Simulation summary

Hg3Cd8TcTe8Se4 (Cm), (101) surface; r2SCAN+rVV10 (remark: may be polar); surface energy σ 0.42 J/m²
Mn$_{5}$Pd$_{2}$ (#71); r2SCAN; compression modulus 107 GPa
CsBiMoO6 (Pnma); r2SCAN+U; shear modulus of elasticity 57 GPa; Young's modulus of elasticity 140 GPa
ordered ZnTe$_{0.25}$Se$_{0.75}$ (11$\bar{2}$0) (#156); r2SCAN+rVV10; ionisation energy 5.56 eV
Cs$_{2}$S$_{9}$Sc$_{6}$ (#162); r2SCAN+rVV10; E$_{form}$ -2.13 eV per atom
PTe$_{2}$Ti$_{2}$ (#165); r2SCAN+rVV10; interlayer sliding barrier 0.32 meV/Å^2; interlayer sliding barrier (at the harder gap if there are two) 0.32 meV/Å^2
ordered Cd$_{0.5}$Zn$_{0.5}$Te$_{0.75}$Se$_{0.25}$ (#5); r2SCAN+rVV10; density 5.73 g/cm³; energy above the convex hull of competing phases 23 meV per atom; cohesive energy per atom 2.61 eV per atom
In$_{3}$Pt$_{2}$ (01$\bar{1}$2) (#164); r2SCAN; surface energy σ 0.82 J/m²
Zr4WC5 (C2/m); r2SCAN; E$_{form}$ -0.79 eV per atom
BiF$_{3}$In$_{2}$O$_{3}$ (001) (#18); r2SCAN+rVV10; ionisation energy 6.80 eV
CaLuYO4 (Pnma); an estimate of Ce³⁺'s light (r2SCAN+U ΔSCF and a learned potential's force constants); estimated Ce³⁺ Stokes shift 0.36 eV; estimated bandwidth of each component of the Ce³⁺ emission doublet at 300 K 256 meV
GaLaNi$_{2}$ (#51); r2SCAN; volume 17.7 A^3/atom
ordered MgSiAs$_{0.5}$P$_{1.5}$ (#5); HSE06; calculated smallest direct gap 1.93 eV; calculated band-gap energy (incl. SOC) 1.91 eV; density 2.64 g/cm³; energy above the convex hull of competing phases 3 meV per atom
ordered Ge$_{0.5}$Si$_{0.5}$ (#164); r2SCAN; static dielectric constant for point-charge screening 13.4
CaFLuO$_{4}$Ti (#62); HSE06; magnetic moment 0.00 Bohr magnetons per atom
Nb2Mo3Ni7P11S2 (P3m1), (0001) surface; RPBE (remark: on the first side of (0001), next to S); RPBE energy of CH$_{4}$ fragments coadsorbed on neighboring sites 1.92 eV